Calculated properties

Crystal, Space group, Theory, Result
Ga₃FeCa₄O₁₀, P2₁/c, r²SCAN+U, E(VB) − E(VB−1) in the spin channel of the valence-band maximum 0.00 eV
CoLi₃NaTeO₆, C2, r²SCAN+U, E(VB) − E(VB−1) in the spin channel of the valence-band maximum 0.10 eV
TiMnMg₃₀O₃₂, P4/mmm, r²SCAN+U, E(VB) − E(VB−1) in the spin channel of the valence-band maximum 0.00 eV; absolute VBM↑–VBM↓ separation 2.11 eV
CaGa2VO6, C2/c, r²SCAN+U, E(VB) − E(VB−1) in the spin channel of the valence-band maximum 0.00 eV
RhSrF₆, Fm3̄m, r2SCAN, E(VB) − E(VB−1) in the spin channel of the valence-band maximum 0.00 eV
Ce₃LaCs₄S₈, R3̄m, r²SCAN+rVV10, E(VB) − E(VB−1) in the spin channel of the valence-band maximum 0.00 eV; absolute VBM↑–VBM↓ separation 2.04 eV
Mn₂Ba₂S₅, C2/m, r2SCAN, E(VB) − E(VB−1) in the spin channel of the valence-band maximum 0.05 eV
TiNpSrO₆, P3̄1c, r2SCAN, E(VB) − E(VB−1) in the spin channel of the valence-band maximum 0.00 eV; absolute VBM↑–VBM↓ separation 0.74 eV